DFT results

r²SCAN+rVV10 gives the reaction Si-O + H2S → Si-SH + H-O of one molecule with one Si-O bond in amorphous HfSiO4 (at one 1.66 Å bond picked as typical, with the attacked Si bonded to 4 O, and the leaving O to 1 Si and 2 Hf at angles of 100° and 101° to the bond) (remark: this method missed its lab check on reaction energies; a learned potential made the glass; other bonds change too; the search is unsure in glasses with a metal) a ΔrE relative to the infinitely separated molecule and glass, negative if exoergic of 1.40 eV.

DD-PBE0 on HSE06 geometries predicts that vanadium substituting for aluminum in α-aluminum(III) oxide (R-3c, #167) (charge 0, spin 1, about C3 symmetry, nucleus: V with 6 O at 1.94 to 2.03 Å, part of the defect and with the most spin) has a net unpaired spin inside the atomic Voronoi polyhedron of 1.839 electrons.

r²SCAN+rVV10 gives an isolated slab with 6 metal-atom layers built from bulk P42/nmc Hf0.5Zr0.5O2 in the (001) orientation (indices based on a 3.6 × 3.6 × 5.2 Å unit cell, layered Hf/Zr ordering, 2 adsorbed HCl per face, 26 Å² surface cell) (remark: not checked against measurements; the bare film is only metastable) an integral adsorption energy per HCl, starting from the uncovered film (negative for exothermic uptake) of -1.505 eV.

PBEsol ΔSCF on r²SCAN+rVV10 geometries gives a surface Ga atom (bonded to 3 As, and to N of the adsorbate; 0.4 Å below the adsorbate-free surface's top heavy atom) beside intact adsorbed HNMe2 on clean GaAs(110) slab (coverage 0.74 × 10¹⁴ cm⁻²) (remark: its lab check passed, but had no case like this) a XPS chemical shift of Ga 2p3/2 from the substrate component of 0.05 eV.

rev-vdW-DF2 predicts that the band of the skeletal bend at Al bonded to two Cl and two O (mixed with the Al-Cl stretch of Cl bonded to Al and In; Zn-O stretch of O bonded to Al and two Zn; one mode per cell) at the reacting site before the step O-AlCl2* + H2O → O-AlCl(OH)* + HCl (earlier: AlCl3 monomer binds at O-H and loses Cl as HCl) on amorphous InGaZnO4 with a surface OH density of 6.9 nm⁻² (1.2 nm² supercell) (remark: not checked against measurements; one small patch, and a learned potential made the glass; less sure, as it couples to atoms that were held) has an IR intensity per cell with the field normal to the surface of 25 km/mol.

optB88-vdW//rev-vdW-DF2 gives AlH2(N(CH3)2) adsorbate on the Al/Ru-terminated (110) surface of RuAl (remark: the same calculation in rev-vdW-DF2 missed its lab check) an adsorbate binding energy (negative = attractive) of -3.67 eV and an E_f (vs. Al(s), CH4(g), NH3(g), H2(g)) of -1.51 eV.

HSE06-D3(BJ) on r²SCAN+rVV10 geometries gives one Br atom on free-standing graphene with a six-atom hole (one ring) whose 6 rim atoms are replaced by N (remark: r2SCAN+rVV10 missed the one such barrier measured; partly strain, at r2SCAN+rVV10's lattice constant) an Ea for sheet penetration from the landing site of 0.81 eV, an energy of the penetration transition state with respect to the isolated atom of 0.38 eV, a transition-state energy for passing through the sheet, relative to ½ Br2 of 1.53 eV and a transition-state energy for passing through, relative to an adatom on the pristine sheet of 0.96 eV.

RPBE//r²SCAN+rVV10 predicts that the reaction O-H* + O-Zr(C5H5)(NMe2)2* → (O)2Zr(C5H5)(NMe2)* + HNMe2 (later ligand exchange; following O-H* + ZrCp(NMe2)3 → O-Zr(C5H5)(NMe2)2* + HNMe2; the grafted Zr is bonded to one O and one OH of the surface) on hydroxylated hexagonal La2O3(0001), with 10.0 OH per nm² (1.20 nm² cell) (remark: r2SCAN+rVV10 missed its lab check on barriers; may be largely strain; other bonds change too) has an Ea,fwd, largest local-minimum-to-saddle rise of 0.46 eV and a reverse barrier from the adsorbed products of 0.48 eV.

HSE06 gives tungsten substituting for tin (W_Sn) in dizinc stannate (P4_122, #91) (remark: spin-orbit coupling matters here, and is left out; less sure for a partly filled d or f shell; the host's gap may be too narrow) a (2+/+) defect level above the top of the valence band of 2.67 eV and a (2+/+) defect level below the bottom of the conduction band of 0.64 eV.

optB86b-vdW predicts that a bilayer of ZrSSe (Se-Zr-S from the bottom) on GaSe midway between AbbA BaC and AbbA CbA stacking (stacking sequence read from the bottom up, capital letters denote anions, lattice-matched by strain) (remark: not checked against measurements) has an electrostatic potential of the top vacuum region relative to the bottom one of -47.9 mV.

ωB97M-V/SMD//B3LYP-D4 with no outer waters and a literature proton hydration energy predicts that the aqueous reaction [Bi(C6H5N3)(H2O)8]3+ ⇄ [Bi(C6H5N3)(OH)(H2O)6]2+ + H2O + H+ (ligand, in any protonation state: benzotriazole) (remark: this method missed its lab check; the method's mean absolute error on like measurements is 4.1 log units) has a pKa value at 25 °C of -0.6 and a ΔrG⦵(25 °C) of -3.4 kJ/mol.

harmonic transition-state theory on optB88-vdW//rev-vdW-DF2 gives the reaction Ru(Me-amd)2(CO)2* → Ru(Me-amd)2(CO)* + CO* on Ru(10-15) precovered with 5.9 Al per nm² (1.69 nm² cell, Me-amd: N,N'-dimethylacetamidinate) (remark: the same calculation in rev-vdW-DF2 missed its lab check on clean surfaces' barriers; only an estimate, as no saddle converged; may be too fast, as any rise to the separated fragments isn't counted; further bonds break past the saddle) a log10 of the forward rate coefficient in s⁻¹ at 200 °C of 9.5, a log10 of the forward rate coefficient in s⁻¹ at 300 °C of 10.2, a log10 of the forward rate coefficient in s⁻¹ at 400 °C of 10.7 and a log10 of the fraction of gas-phase collisions with the surface that lead to reaction at 300 °C of 0.0.

r²SCAN+rVV10 predicts that trisilylamine adsorbed on hydroxylated monoclinic HfO2(001), with 7.6 bridging OH per nm² (0.95 intact molecules per nm²) has a shortest bond from adsorbate H to surface Hf of 1.97 Å, a shortest bond from adsorbate Si to surface O of 1.70 Å, a largest Δd(Si-H) on adsorption of 0.258 Å and a largest Δd(Si-N) on adsorption of 0.104 Å.

r²SCAN+rVV10 gives Si(110), with one H on each top Si atom, after replacing 0.8 H per nm² by I (1.25 nm² cell) a nbb,broken per simulation cell of 0.

LDA gives polar Pca2₁ Hf0.5Zr0.5O2 containing Sr on 6.25% of cation sites together with compensating O-site vacancies on 3.12% of O sites (on a (001) polar-phase template at 0% epitaxial strain, in its own energetically favored orientation, one Hf15Zr15Sr2O62 quasirandom configuration) (remark: not checked against measurements) a min(apc, bpc, cpc) of 5.002 Å, a second-longest pseudocubic lattice parameter of 5.063 Å and a longest pseudocubic lattice constant of 5.219 Å.

BEEF-vdW on rev-vdW-DF2 geometries predicts that an ordered monolayer of the carboxylic acid C19H38O2 (R-COOH → RCOO* + ½ H2, R = octadecyl) on unmodified ZrN (100) surface (3.82 molecules/nm², 2 per cell) (remark: not checked against measurements) has a grafting energy per molecule from the vapour onto the ungrafted surface (favourable when negative) of -4.08 eV and a bare-surface work function Φ0 of 2.70 eV.

rev-vdW-DF2 predicts that an ordered monolayer of the alcohol C18H38O (R-OH → RO* + ½ H2, R = octadecyl) on (100) face of bare copper (5.26 molecules/nm², 2 per cell) has a N_gauche in the tails of 0 per cell, a mean number of adsorbate–substrate bonds of 3 per molecule and an average O–Cu bond length (molecule–surface) of 2.11 Å.

optB86b-vdW on r²SCAN geometries gives palladium diffusion by exchange with a vacancy in cobalt disilicide (Fm-3m, #225) (Pd on an Si site next to an Si vacancy, the lowest-energy complex having Pd shifted to Co's site, μ limits set by elemental references or spontaneous vacancies, other phases excluded) (remark: the same calculation in r2SCAN missed its lab check; a structure wasn't relaxed in its final electronic state; an upper bound; diffusion in real samples may be far faster) a Co-rich activation energy for diffusion via equilibrium vacancies of 2.42 eV and a Si-rich activation energy for diffusion via equilibrium vacancies of 3.09 eV.

HSE06 ΔSCF on r²SCAN+rVV10 geometries gives a Si atom (bonded to 2 H, and to O of the surface) of intact adsorbed SiH2 on α-quartz SiO2(0001) surface at a geminal hydroxyl coverage of 9.7 nm⁻² (coverage 0.70 × 10¹⁴ cm⁻²) (remark: its lab check passed, but had no case like this) a Si 2p3/2 binding energy (referenced to the vacuum level of the adsorbate-free surface, calibrated to one measured line) of 105.75 eV and a XPS chemical shift of Si 2p3/2 from the substrate component of -2.99 eV.

HSE06 on r²SCAN geometries gives an O atom (bonded to 2 Ga and 1 Zn; 2.23 Å from the defect) at interstitial H (charge -1; as a hydroxyl; nearest metals Ga at 2.4 Å, Ga at 2.6 Å, Ga at 2.7 Å, Zn at 3.0 Å and Ga at 3.2 Å) in amorphous gallium zinc oxide with an atomic Ga:Zn ratio of 5:1 (remark: such values missed their lab check; a learned potential made the glass; metals trap two of the electrons) a ¹⁷O quadrupole coupling constant (C_Q) of 4.66 MHz.

r²SCAN+rVV10 gives one HF molecule in amorphous As2Se3 (remark: not checked against measurements; a learned potential made the glass; in some cells a lower path may be missing, or the gas only turns or shifts at the saddle) an activation energy for permeation, from the gas phase to the top of the easiest path through the glass (median of 5 cells) of 0.25 eV, a ZPE-corrected permeation barrier (highest point on the lowest-barrier path through the glass, relative to the free gas, median of 5 cells) of 0.30 eV, a median diffusion activation energy ED (5 cells, maximum along the most favourable pathway through the glass, measured from the most stable site) of 0.76 eV and a migration energy Em including zero-point energy (highest point of the easiest path across the glass, relative to the most stable site, 5-cell median) of 0.75 eV.

HSE06 on r²SCAN geometries gives an O atom (bonded to 1 Ga and 3 Zn at 1.87 to 2.08 Å) in amorphous gallium zinc oxide with an atomic Ga:Zn ratio of 1:5 (undefected host, quenched structure no. 6) (remark: such values missed their lab check; a learned potential made the glass) a ¹⁷O quadrupole coupling constant (C_Q) of -2.96 MHz.

r²SCAN molecular dynamics predicts that the recoil ejection of GeH from the surface of Si0.5Ge0.5(100), with OH on each dimer's Si and H on its Ge, on alternate sides of the row (kick along the outward normal to the group GeH as a whole, which has 3 Ge-Si bonds to the surface and whose Ge lies 2.14 Å below the highest atom, 1.22 nm² cell at 0 K, one trajectory after a recoil of 8.597 eV) has a trajectory angle to the surface normal upon detachment of the germanium of 33 degrees, a lateral kinetic energy of the Ge atom as it clears the surface of 0.18 eV, a kinetic energy Ek of the slab as the germanium atom comes free of the surface of 0.96 eV and a greatest atomic displacement in the substrate at the instant the recoiling Ge escapes of 3.61 Å.

optB88-vdW//rev-vdW-DF2 gives the reaction Cu(acac)* → Cu* + acac* on Al/Cu-terminated θ-CuAl2(101) (acac: acetylacetonate) (remark: the same calculation in rev-vdW-DF2 missed its lab check; the surface itself rearranges; no saddle, as the path falls straight to the products; the top lies below the separated reactants or products) an energy barrier of the proposed pathway from the adsorbed reactant of -0.10 eV.

ωB97M-V/SMD//B3LYP-D4 predicts that the third transition state in the aqueous cleavage of the Si-N bond of Si(NHSiH3)2(OH)-NHSiH3 (a cluster model of silicon nitride) by HO2⁻ (keeping its O-O bond) (3 further explicit waters, etchant at 1 mol/L, associative path; at this point: Si-N breaks) has a bond order (Wiberg) of the Si–N linkage to the departing fragment of 0.15, a partial charge on the central Si from IAO population analysis of 1.78 e and an IAO charge q(N) of the leaving atom of -0.99 e.

r²SCAN+rVV10 predicts that a shorted ferroelectric capacitor with P4mm KNbO3(001) meeting the terminal Ir plane of IrAl(001) at both interfaces (16 cation planes thick, ending in NbO2 below and KO above, CsCl-type IrAl strained to fit the film, abrupt single-domain model, polarized toward the top interface, at the interface that the polarization points away from) (remark: not checked against measurements; the electrode is strained by up to 6.1%) has a 2D density of O(film)···Ir(electrode) close contacts of 12.7 per nm², a d_min(O_film–Ir_electrode) of 2.10 Å, an average O(film)–Ir(electrode) contact distance of 2.10 Å, a 2D density of Nb(film)···Ir(electrode) close contacts of 25.4 per nm², a d_min(Nb_film–Ir_electrode) of 2.90 Å and an average Nb(film)–Ir(electrode) contact distance of 2.91 Å.

r²SCAN+rVV10 gives the etch step (*N)2(*NH)SiH + HF(g) → (*N)2SiHF···*NH2 (HF adding across the Si-N back bond (to *NH)) on β-Si3N4(0001) with 6.0 Si-H and 6.0 NH per nm² (1.50 nm² supercell) a zero-point vibrational energy (ZPVE) correction to the barrier height from the adsorbed state of 0.02 eV, a zero-point energy difference, transition state minus isolated reactants of 0.10 eV, a ZPE correction to the reactant adsorption energy of 0.08 eV and a change in zero-point energy from the separated reactants to the product of 0.17 eV.

LDA + Landauer transport predicts that Mn substituting for Al at the Σ3 (112)[1-10] symmetric tilt grain boundary in L12 Al3Sc (0.61 solute atoms per nm²) (remark: the same calculation in r2SCAN missed its lab check on pure metals' clean boundaries; what a magnetic solute adds depends strongly on the functional; may not be converged) has an increase in resistance-area product over the clean boundary of 0.080 fΩ m², a specific resistance (resistance × area) of 1.82 fΩ m², a mean electron reflectance of 50.5 % and a Landauer G/A of 0.2782 ×10¹⁵ S/m².

DD-PBE0 on HSE06 geometries predicts that B on C's site next to Mg on Si's site in 4H-SiC (P63mc) (4H polytype, charge 0, spin 1/2, on the hexagonal site of Si and the quasi-cubic site of C, about C1 symmetry) (remark: this charge is never the stable one) has a N↑ − N↓ summed over all B atoms of 0.02 electrons, a N↑ − N↓ summed over all C atoms of 0.90 electrons, a N↑ − N↓ summed over all Mg atoms of 0.04 electrons and a N↑ − N↓ summed over all Si atoms of 0.05 electrons.

HSE06 predicts that phosphorus substituting for beryllium (P_Be) in α-beryllium monoxide (μi = μi(pure element) for every species) (remark: an unsure finite-size correction; not checked against measurements) has a ΔEf(q = -5) with the Fermi energy at the VBM of 47.01 eV.

r²SCAN+rVV10//rev-vdW-DF2 gives CoH(PF3)4* → CoH(PF3)3* + PF3* over CoSi(100) terminated by Co and Si, PF3 precoverage 2.6 nm⁻² (1.56 nm² surface supercell) (remark: the same calculation in rev-vdW-DF2 missed its lab check on clean surfaces' barriers; the energy of spin polarization is rev-vdW-DF2's; any barrier to entering the layer is left out; an earlier saddle may be higher; the slab's lower magnetic state isn't used) a transition-state level on the energy profile, with the gas-phase reactant as zero of -0.98 eV.

RPBE on r²SCAN+rVV10 geometries gives a shorted capacitor of polar (Pca21) HfO2 (001) between W(110) electrodes (8 cation planes thick, bcc W strained to fit the film, abrupt single-domain model, polarization counted from cubic fluorite, with 1/2 O added for each outermost cation at its top interface, polarized away from the top interface) (remark: not checked against measurements) an out-of-plane internal field E_int in the film (positive if parallel to the polarization) of 1.8 MV/cm.